First-principles data

## h-BN (P6_3/mmc), nitrogen-vacancy pair (N_B–V_B), at the measured lattice, charge -2, spin 1/2, about C1 symmetry, nucleus: B with 3 N at 1.42 to 1.52 Å, 2.55 Å from the atom with the most spin
r2SCAN on HSE06 geometries results
boron-11 quadrupole coupling constant (QCC): 3.77 MHz
site spin magnetisation (Voronoi-cell integration): 0.025 electrons